According to PET-OMAD-S (machine-learned potential), neutral Zr on the Pb site (4-fold site) in Ti₂ZrPb₃O₉ [Pm, No. 6] (30-site supercell, all Δμ = 0 relative to the elemental phases) has a formation energy of -2.6 eV.
At the PBE+D3(BJ) level, a neutral Sb vacancy (site 1 of 2) in ordered Sb₂Se₁.₅Te₁.₅ [P1̄, No. 2] (30-site supercell, all Δμ = 0 relative to the elemental phases) shows a formation energy of 1.5 eV.
According to MACE-MPA-0 (machine-learned potential), a neutral Te vacancy (next to 1 Pt and 2 Sn) in PtSnTe₄ [P2/m, No. 10] (24-site supercell, all Δμ = 0 relative to the elemental phases) has a formation energy of 0.8 eV.
According to r²SCAN, a neutral Ga vacancy (site 1 of 2) in Al₃Ga₂P₄As [Cm, No. 8] (30-site supercell, all Δμ = 0 relative to the elemental phases) (remark: doubtful: it includes the strain energy of another functional's geometry) has a formation energy of 5.0 eV.